First-principles data

NiGeO₃ in R32, R32 order with 75% unlike pairs by HSE06 → density ρ 6.272 g/cc, mean nearest-neighbour distance 1.918 angstrom
ZrSiC₂ in Pmc2₁ by r²SCAN → cell volume per atom 12.9 Å^3/atom
CrRh4RuAl2 in P4/mmm by r²SCAN → magnetization M 0.35 μ_B/atom
Na₂Ba₂UO₂S₄ in P1̄, +1.5% biaxial strain in the (001) plane by PBEsol → ε_s 13.3
Ti3Ir2NiIn2Si in Amm2, Pm order with 55% unlike pairs by SevenNet-0 (machine-learned potential) → cell volume per atom 16.0 Å^3/atom
lead cadmium sulfide (Pb₂CdS₃) in I4/mmm by LDA (remark: without LO-TO splitting) → highest-frequency Γ mode without LO–TO splitting 261 cm-1
Li₂HgSiSTe₃ in Cm by HSE06 → heat of formation -0.65 eV per atom
gallium niobium oxide (GaNbO₄) in P2/c by TASK → calculated band gap 4.12 eV
Ca2MgGeN in P4/mmm by r2SCAN+SOC → heat of formation -0.78 eV per atom
LiTiSn2O6 in I4/m by PBEsol → density of states N(E) averaged over approximately E_F ± 0.2 eV 0.247 states/eV per atom
LiNaBi2Te4 in P2/m by DSH → calculated minimum vertical band gap 1.693 eV
Ti₃Pt₃GeSi₂ in Imm2 by PBEsol → E_onset (α = 10 μm⁻¹) 1.843 eV, 589 nm reflectivity 62.16 %, n(589 nm) 7.184, extinction coefficient k at 589 nm 2.995, n(193 nm) 1.696, extinction coefficient k at 193 nm 2.722